Simulation summary

## orthorhombic HfO2 (Pca2_1), Y on the Hf site, q = 0, S = 1/2, approximately C1 symmetry
DFT-HSE06 results
remark: a lower, rearranged state exists; the defect's images may have set the spin's place; the electron may be partly the host's own
spin population summed over all Hf atoms: -0.04 electrons
spin population summed over all O atoms: 1.04 electrons
spin population summed over all Y atoms: 0.00 electrons